DFT results

When a single gas-phase pair of neutral P and Sr atoms (lowest electronic state found, relative to the separate atoms) is calculated with scalar-relativistic MP2 (remark: not checked against measurements), the pair potential V(r) at r = 0.2 Å is 10594.0 eV, the pair potential V(r) at r = 0.25 Å is 6512.2 eV, the pair potential V(r) at r = 0.3 Å is 4241.7 eV, the pair potential V(r) at r = 0.35 Å is 2919.0 eV, the pair potential V(r) at r = 0.4 Å is 2106.2 eV and the pair potential V(r) at r = 0.45 Å is 1559.4 eV.
We ran RPBE//rev-vdW-DF2 on the reaction TaF3* → TaF2* + F* on Si-terminated TaSi2(10-12) (remark: this method puts whole depositions too far uphill) and found that its ΔEr (each adsorbed species calculated separately) is -0.41 eV.
We ran r2SCAN on NbLiO3 (R3c) (LiNbO3-type structure, in tension along [10-1-1], other stresses relaxed) and found that its strain energy at 11.2% tensile strain is 39.9 meV per atom and its strain energy at 12.5% tensile strain is 45.7 meV per atom.
We ran rev-vdW-DF2 on a 5-atom Ta cluster on monolayer MoS2 (unreacted with the surface) (remark: the same calculation in r2SCAN+rVV10 missed its lab check; rests on an intact structure that is metastable against reacting with the surface) and found that its energy of the heaped or upright form less the flat-lying form is -1.73 eV.
When gaseous IrF is calculated with PBE0-D3(BJ) (remark: spin-orbit coupling is treated only roughly), the Ir-L bond length (L bound through F) is 1.833 Å, the IAO charge on the central Ir is 0.47 e and the net Bader charge on the Ir center is 0.55 e.
We ran r2SCAN on r2SCAN+rVV10 geometries on one H2 molecule in ZrO2 glass (at one cell's bottleneck, in a ring of 4 Zr and 4 O atoms, centred 1.66 Å from the nearest atom of the undisturbed glass, closest contact H to O 1.57 Å) (remark: not checked against measurements; a learned potential made the glass; for the intact gas, which may also react with the glass) and found that its overall permeation barrier along the optimal minimum-energy path (MEP) through the glass, referenced to the isolated gas species is 2.17 eV and its overall diffusion barrier along the optimal minimum-energy path (MEP) through the glass, referenced to the lowest-energy site is 1.71 eV.
When a P interstitial (P_i) in wurtzite BeO (P6_3mc) is calculated with r2SCAN (remark: the spin is unsure; a lower state may be missing), the unpaired electron number in the q = +5 state is 0.0, the unpaired electron number in the q = +1 state is 0.0, the unpaired electron number in the q = 0 state is 1 and the unpaired electron number in the q = -1 state is 0.0.
We ran r2SCAN+rVV10 on the reaction YCl3* → Y vacancy + YCl3(g) at a top Y atom (originally bonded to 3 O and 3 F) on fluorinated (111) surface of cubic bixbyite Y2O3, 3.1 F atoms/nm² (1.94 nm² cell) (remark: not checked against measurements; a state may be metastable) and found that its etch product desorption energy is 8.69 eV.
When a Ga atom (bonded to 5 O; 2.42 Å from the defect) at interstitial H (charge +1; as a hydroxyl; nearest metals Ga at 2.4 Å, In at 2.6 Å, In at 2.6 Å, In at 2.9 Å and In at 3.2 Å) in a-In-Ga-O (cation ratio In:Ga = 1:1) is calculated with HSE06 on r2SCAN geometries (remark: such values missed their lab check; a learned potential made the glass), the ⁷¹Ga C_Q is -27.2 MHz.
When Ga5Pd13 (C2/m) (r2SCAN structure, axes b < c < a) is calculated with r2SCAN + SOC, the ρ0λ from the directionally averaged conductivity in the constant-mean-free-path approximation is 22.0 ×10⁻¹⁶ Ω m².
When a free-standing 0.69 nm thick (100) film of Co (Fm-3m) (4 atomic layers, 300 K, current along [001]) is calculated with PBEsol (remark: not checked against measurements; a lower magnetic state may have been missed), the ballistic conductance divided by width (Gb/W) is 14.1 G₀/nm, the ballistic conductance per unit area is 1.58 ×10¹⁵ S/m², the conductance per unit cross section relative to bulk in the ballistic limit is 0.904, the fraction of bulk conductivity at the same constant scattering time is 0.945 and the majority-spin ballistic conductance fraction G_maj/(G_maj + G_min) is 33 %.
We ran r2SCAN on an O atom (bonded to 2 In and 1 Ga; 3.54 Å from the defect) at interstitial H (charge -1; as a hydroxyl; nearest metals Ga at 2.5 Å, Zn at 2.5 Å, Ga at 2.9 Å, Zn at 2.9 Å and Zn at 3.2 Å) in InGaZnO4 in a low-density amorphous state at 4.75 g/cm³ (remark: not checked against measurements; a learned potential made the glass; metals trap two of the electrons, and in HSE06 such forms are almost never as stable as charge +1; includes a lasting rearrangement of the glass; without the cell's charged background, about 0.2 eV higher per unit of positive charge; with the core hole its sign may differ) and found that its initial-state oxygen 1s core-electron binding energy minus its mean value in the film without defects is 0.00 eV and its initial-state oxygen 1s core-electron binding energy minus that of the same atom without the defect is 0.00 eV.